crystal; symmetry; case; method; remark; binding energy (positive for attraction) [eV]
copper; Fm-3m; substitutional F-P pair (both on Cu sites), 108-site supercell, 3.93 Å apart, on lattice sites 4.37 Å apart, sharing 2 host neighbours; RPBE on rescaled r2SCAN geometries; the same calculation in r2SCAN missed its lab check on indium's pairs in Cu and Ag; -0.004